| Crystal | Case | Functional | Remark | Result |
|---|---|---|---|---|
| an O vacancy with added N near the interface of monoclinic HfO2(001) on amorphous SiO2 | 5.9 Å into the monoclinic HfO2 from interface 1 | HSE06 | one site in one model; not checked against measurements | binding energy (positive if bound) relative to a free N atom (charge +2 before and after) 1.97 eV; binding energy (positive if bound) relative to a free N atom (charge +1 before and after) 4.01 eV; binding energy (positive if bound) relative to a free N atom (charge 0 before and after) 5.95 eV; binding energy (positive if bound) relative to a free N atom (charge -1 before and after) 9.28 eV; binding energy (positive if bound) relative to a free N atom (Fermi level at mid-gap of monoclinic HfO2) 4.76 eV; binding energy (positive if bound) relative to a free N atom (Fermi level at the CBM of monoclinic HfO2) 9.16 eV |
| ordinary Si-Si bond with one extra N, near the interface of Si4O5N2 with Si(001) | d_int = 0.1 Å (in a-Si4O5N2, from interface #2) | HSE06 | one site in one model; a lower state of another sort isn't counted; the defect moves or rebonds away from this site; not checked against measurements | binding energy (positive if bound) relative to a free N atom (Fermi level at the VBM of Si) 5.95 eV; binding energy (positive if bound) relative to a free N atom (Fermi level at the CBM of Si) 6.20 eV |